DFT results

According to PBEsol, Ta on Ga's site in zinc-blende GaAs [F-43m] (neutral, 2 unpaired electrons) (remark: from a small supercell, whose images affect the defect strongly) has an on-site force constant of Ta (in any direction) of 15.8 eV/Å².

At the HSE06 level, substitutional tantalum on the silicon site in zincblende GeSi (ordered supercell, defect charge +1, Ta displaced from the lattice site, akin to a vacancy–interstitial complex) (remark: from a small supercell, whose images affect the defect strongly) shows an on-site force constant of Ta (softest direction) of 13.0 eV/Å², an on-site force constant of Ta (intermediate direction) of 16.2 eV/Å² and an on-site force constant of Ta (stiffest direction) of 18.2 eV/Å².

According to r²SCAN, Ta on C's site in 3C-SiC [F-43m] (charge +1, Ta relaxed off the site) has an on-site force constant of Ta (softest direction) of 16.1 eV/Å², an on-site force constant of Ta (intermediate direction) of 37.3 eV/Å² and an on-site force constant of Ta (stiffest direction) of 37.3 eV/Å².

At the PBEsol level, a substitutional tantalum impurity in Ge (net charge: -1, number of unpaired electrons: 2) (remark: from a small supercell, whose images affect the defect strongly; the host's gap nearly or wholly closes in this functional; sensitive to a small gap between the defect's levels) shows an on-site force constant of Ta (in any direction) of 15.0 eV/Å².

According to HSE06, substitutional tantalum on the aluminum site in AlAs (uncharged, 2 unpaired e⁻) has an on-site force constant of Ta (in any direction) of 14.6 eV/Å².

According to PBEsol, substitutional tantalum on the boron site in c-BN (uncharged, 2 unpaired e⁻) (remark: rough, as a distortion around the defect is nearly unstable; the force constants are rough) has an on-site force constant of Ta (in any direction) of 29.6 eV/Å².